Simulation summary

At the vdW-DF3-opt2 level, a sheet of ZrTe [P4/nmm] (1 layer) shows a cleaving energy of 0.60 J/m².

According to rVV10, a two-dimensional crystal of Cu2TeBr6 [#148] (2 layers) has a cleaving energy of 0.31 J/m².

According to r2SCAN+D3(BJ), a two-dimensional crystal of HfTe2 (hafnium ditelluride) [#166] (3 layers) has a cleaving energy of 0.33 J/m².

At the rVV10 level, a two-dimensional crystal of HfSeTe [#8] (2 layers) shows a cleaving energy of 0.40 J/m².

According to rVV10, a two-dimensional crystal of NbSn2S4Se2 [#12] (1 layer) has a cleaving energy of 0.38 J/m².

According to r2SCAN+D3(BJ), a two-dimensional crystal of CaO4Cl2 [#68] (2 layers) has a cleaving energy of 0.33 J/m².

At the r2SCAN+D3(BJ) level, a sheet of YPSe4 [P-1] (2 layers) shows a cleaving energy of 0.29 J/m².

At the r2SCAN+D3(BJ)-ATM level, a two-dimensional crystal of ZrSe2 (zirconium diselenide) [#166] (3 layers) shows a cleaving energy of 0.27 J/m².

At the rev-vdW-DF2 level, a two-dimensional crystal of Hg4TeSO8 [#3] (2 layers) shows a cleaving energy of 0.71 J/m².

At the PET-OMAD-S+D3(BJ) (machine-learned potential) level, a two-dimensional crystal of Al2Si2P3Br3 [#157] (1 layer) shows a cleaving energy of 0.38 J/m².

According to rVV10, a two-dimensional crystal of SnS (tin monosulfide) [#36] (5 layers) has a cleaving energy of 0.54 J/m².

According to r2SCAN+D3(BJ), a two-dimensional crystal of AlIn2Se3 [#1] (1 layer) has a cleaving energy of 0.25 J/m².

At the r2SCAN+D3(BJ) level, a two-dimensional crystal of VTe2H [#160] (2 layers) shows a cleaving energy of 0.47 J/m².

At the rVV10 level, a sheet of PtV2Te6 [C2/m] (1 layer) shows a cleaving energy of 0.52 J/m².

At the rVV10 level, a sheet of MgBi2F12 [P-1] (2 layers) shows a cleaving energy of 0.31 J/m².

According to MACE-MPA-0+D3(BJ) (machine-learned potential), a two-dimensional crystal of CaMgSbI [#166] (2 layers) has a cleaving energy of 0.17 J/m².